Simulation summary

At the r2SCAN+rVV10 level, CO adsorbed on Cl-terminated Si(100)-(2×1) with one Cl per dimer atom (undissociated, 0.85 molecules/nm²) shows a nearest nonbonded approach of adsorbate O to surface Cl of 3.41 Å and a largest change in C-O bond length on adsorption of 0.000 Å.

According to B2GP-PLYP-D3(BJ)//ωB97X-D3(BJ), the gas-phase dissociative electron attachment e⁻ + GeMe3(StBu) → GeMe3⁻ + StBu (remark: not checked against measurements) has a thermodynamic threshold (T = 0 K) of 2.26 eV.

According to RPBE ΔSCF on r2SCAN+rVV10 geometries, a C atom (bonded to O, and to Ru of the surface) of intact adsorbed CO on H_fcc/Ru(0001) at θ_H = 1 (adsorbed at an areal density of 0.99/nm²) has a C 1s binding energy (referenced to the Fermi level, calibrated to one measured line) of 285.89 eV.

At the r2SCAN+rVV10 level, atomic O adsorbed on fluorinated α-Al2O3(0001), with 5.1 terminal F and 5.1 bridging F per nm² (areal density of adsorbates: 0.73 nm⁻²) (remark: a bond of the surface opens) shows a shortest O-Al bond length between adsorbate and surface of 1.77 Å and a shortest interfacial O–O bond (adsorbate–surface) of 1.48 Å.

According to RPBE on r2SCAN geometries, Ru on N's site in Ti2AlN [P63/mmc] (remark: not checked against measurements) has a Ru impurity formation energy, referenced to bulk Ru and N2 of 7.01 eV.

At the r2SCAN on r2SCAN+rVV10 geometries level, O-bonded Hi⁺ at the (11-20) 180° domain wall in w-ZnO ((11-20) armchair IDB, defect in the +1 charge state, 116 Å² of wall per defect, wall constrained to stay flat while moving) (remark: not checked against measurements; the defect partly reverses its neighbours; uncorrected for its images' field, which can attract the wall) shows an easier-direction activation barrier for a domain-wall step across the defect of 0.848 eV, an Eb (wall step through the defect, harder direction) of 0.848 eV, an overall activation energy for the domain wall to cross the defect, easier direction of 1.311 eV and a highest overall energy barrier for domain-wall motion past the defect in the harder direction of 1.312 eV.

At the RPBE//rev-vdW-DF2 level, CH3OH* dissociation to CH2OH* + H* on F/Mo(110) with 10.7 F atoms/nm² (in-plane cell area 1.12 nm²) (remark: the layer has a lower arrangement that the search missed; the barrier may be too high, as the path starts above the reactants' lowest state; counts from the reactant's rearranged layer; the top may be too high, as its layer is in a higher form than the reactant's; any barrier to entering the layer is left out) shows a transition-state energy relative to the gas-phase reactant of 1.36 eV.

At the transition-state theory on optB88-vdW//r2SCAN+rVV10 level, the reaction N-[C4H8O]* + Ru(EtCp)(dmpd) → N-Ru(EtCp)* + [C4H8O]dmpd* (Ru(EtCp)(dmpd) = (2,4-dimethylpentadienyl)(ethylcyclopentadienyl)ruthenium) at a full inhibitor layer of butanal (bound by butanal → C4H8O*; 0.9 per nm²) on a-Si3N4 with an areal density of 4.3 per nm² for NH2 and 4.3 per nm² for NH (lateral cell area 1.16 nm², under 10 Pa of gas) (remark: not checked against measurements; crowded by its periodic images; from a constrained structure, not a true saddle; its edge-sharing tetrahedra may be unusually reactive; one patch of a glass that a learned potential made; the slab has a lower form; with estimated vibrations) shows a log10 of the forward rate constant from the adsorbed state (s⁻¹) at 250 °C of -46.8.

At the HSE06 on r2SCAN geometries level, InAs (space group F-43m) doped with Mg to 1.1×10²¹ cm⁻³ (6.25% substitution of In) (periodically arranged neutral impurities, cell dimensions from r2SCAN+rVV10 for the undoped crystal, no spin-orbit interaction) (remark: not checked against measurements) shows a doped-to-undoped band velocity ratio at the Fermi surface, corrected for supercell band folding of 0.96, an unfolded spectral weight at the Fermi level of 97 %, a projection of the band onto Mg atoms at the Fermi surface of 0.6 % and a projected weight of the undoped band on the atom to be replaced, at the Fermi surface of 1.7 %.

At the RPBE//rev-vdW-DF2 level, C2 adsorbed on Ni(111) (remark: the same calculation in rev-vdW-DF2 missed its lab check) shows an energy of formation from CH4(g) and H2(g) of 4.27 eV.

At the DD-PBE0 level, diffusion of the O self-interstitial along the (-111) twin boundary in monoclinic ZrO2 (defect charge state -2) (remark: not checked against measurements; no finite-size charge correction; the two grains differ in potential) shows a migration energy along [101] of 1.39 eV, an activation energy for in-plane migration normal to [101] of 1.39 eV and a lowest-direction migration energy relative to bulk of 1.17 eV.

At the LAK on r2SCAN geometries level, an In atom (bonded to 5 O; 3.84 Å from the defect) at an O vacancy holding one H (charge +1; as H on metal; the missing O was bonded to 4 In; nearest metals In at 2.0 Å, In at 2.1 Å, In at 2.4 Å, In at 2.4 Å and In at 3.7 Å) in amorphous form of In2O3 (remark: such values missed their lab check, which had only other elements; a learned potential made the glass) shows an indium-115 quadrupolar coupling C_Q of 181 MHz.